Calculated properties

formula & case & theory & remark & result \\
\hline
Ga$_2$SeS & nanosheet, bilayer, parallel stacking, Se over Ga & r²SCAN & doubtful & electron affinity (EA) 4.09 eV \\
Pt$_3$Se$_4$Te$_2$ & nanosheet & optB88-vdW & doubtful & DOS within ~0.2 eV of E$_F$ 0.242 states/eV per atom \\
VTe$_2$ & nanosheet, bilayer, parallel stacking, Te above a hollow site & LDA & doubtful & DOS within ~0.2 eV of E$_F$ 0.763 states/eV per atom; spin polarization near the Fermi level -7.10 % \\
PtO$_2$ & nanosheet, bilayer, parallel stacking, O over O & PBE+D3(BJ) & - & interlayer binding energy of the bilayer 0.265 J/m2 \\